Computed values

Within RPBE on r2SCAN+rVV10 geometries, a short-circuited Mo(110)/Hf0.5Zr0.5O2(001)/Mo(110) capacitor with a polar Pca2_1 film (8 cation planes thick, ordered alloy, bcc Mo strained to fit the film, abrupt single-domain model, polarization counted from cubic fluorite, polarized from bottom to top, with one added H atom between cation planes 4 and 5 from the bottom, one per 79 Å², neutral cell) (remark: not checked against measurements; includes a change in the film far from the defect) is found to have an E_f of the added H vs. H2 at 0 K (uncorrected) of 1.46 eV.
Within LDA on r2SCAN+rVV10 geometries, a shorted capacitor of wurtzite Al0.67Sc0.33N (0001) between Ti-ended TiN(111) electrodes (8 cation planes thick, ordered alloy with zigzag chains of the rarer cation, rock-salt TiN strained to fit the film, abrupt single-domain model, polarized from bottom to top, with one added H atom in the layer of cation plane 3 from the bottom, one per 55 Å², neutral cell) (remark: not checked against measurements; the electrode is strained by up to 5.6%) is found to have an E_f of the added H vs. H2 at 0 K (uncorrected) of 1.31 eV.